NiAl(110) on LaAlO3(10−14) (rhombohedral perovskite structure) by r2SCAN+rVV10 → spacing 2.10 Å
K(110) in contact with CaF$_2$(111) (fluorite type) by r2SCAN+rVV10 → spacing 2.74 Å
Ti(0001) in contact with Al$_2$O$_3$(100) (β-gallia structure) by r2SCAN+rVV10 → spacing 2.17 Å
Ir(001) on PbF2(111) (fluorite structure) by r2SCAN+rVV10 → spacing 2.03 Å
CoAl(110) on Zr-ended CaZrO3(010) (orthorhombic perovskite structure) by r2SCAN+rVV10 → spacing 1.41 Å
Re(0001) in contact with GaN(11−20) (wurtzite type) by r2SCAN+rVV10 → spacing 1.41 Å
Mg(0001) in contact with Sc$_2$Si$_2$O$_7$(110) (thortveitite type) by r2SCAN+rVV10 → spacing 2.17 Å
Na(110) in contact with ZrO$_2$(100) (polar orthorhombic hafnia structure) by r2SCAN+rVV10 → spacing 1.46 Å